DFT results

HfVSi$_{2}$ (Pmmm) | DFT-PBE | density of electronic states g(E) within roughly 0.2 eV on either side of the Fermi level: 0.712 states/eV per atom | mean Fermi velocity ⟨v$_{F}$⟩: 4.054 10⁵ m/s | VRH shear modulus G: 57.91 GPa | Hill-averaged Young's modulus: 152.7 GPa | Poisson's ratio ν$_{H}$ in the Hill approximation: 0.319 | longitudinal acoustic velocity (polycrystalline average): 5.297 km/s
Bi$_{2}$SeTe$_{2}$ (R$\bar{3}$m) | PBE+D3(BJ) | lowest zone-center optical phonon frequency (negative if imaginary): 41.45 1/cm